formula	space group	system	theory	result
CsSnF3	R-3	-	rev-vdW-DF2	magnetization M 0.00 μB per atom
KAg2NbS4	Pma2	-	hybrid DFT (HSE06)	theoretical bandgap 2.36 eV
Ti3NiB2	Amm2, no. 38	-	DFT (PBE)	cell volume per atom 11.7 Å³ per atom
VWC2	P63/mmc, no. 194	-	DFT (PBE)	enthalpy of formation -0.17 eV atom⁻¹
Ti3CO2	C2/m, no. 12	-	DFT (PBE)	magnetization M 0.00 μB per atom
Li2ScNbSn2	P-3m1, no. 164	-	DFT (r2SCAN)	modulus of elasticity in shear 62 GPa; Young's modulus of elasticity 147 GPa
Cr5V3O16	C2	-	r2SCAN+U	highest magnetic moment on any atom 2.29 Bohr magnetons; Js 0.65 T; modulus of the electron spin polarization P(EF) 100 %; energetic preference for ferromagnetism over the lowest-lying alternative ordering 28 meV per magnetic atom
BaHF3	Pna21, no. 33	-	DFT (PBE)	magnetization M 0.00 μB per atom
BiCuCr2O6	Imm2	-	DFT (r2SCAN)	magnetization M 0.40 μB per atom
K2LiWO3F3	R3m, no. 160	-	a learned potential, on a structure that the potential relaxed and DFT didn't	volume after relaxation with a machine-learning interatomic potential instead of DFT 13.15 Å³ per atom; formation energy from a machine-learning potential on its own relaxed structure without DFT relaxation -2.758 eV atom⁻¹; MLIP energy above competing phases (MLIP-relaxed structure, no DFT relaxation) -7 meV atom⁻¹
BaBeAsH	P4/nmm, no. 129	-	hybrid DFT (HSE06)	theoretical smallest valence-to-conduction band separation at the same k-point 1.54 eV
HfSn2O6	Pnnm, no. 58	gap: HSE06, wavelength: 589, thickness: 500	HSE06 (with PBE's spin-orbit coupling added)	theoretical Eg^dir − Eg (with SOC) 0.00 eV
RbAg2F7	C2/c, no. 15	spin polarization neglected	DFT (r2SCAN)	theoretical bandgap 1.41 eV
HfVO4	Imma	-	DFT (r2SCAN)	mass per unit volume 6.80 g/cm3; energy above the convex hull of competing phases 113 meV atom⁻¹; atomization energy per atom 6.83 eV atom⁻¹
ThIrPtSi2	P4/nmm, no. 129	-	DFT (r2SCAN)	bulk modulus K 196 GPa
Ta3VRe2Al2	C2	-	DFT (r2SCAN)	enthalpy of formation -0.34 eV atom⁻¹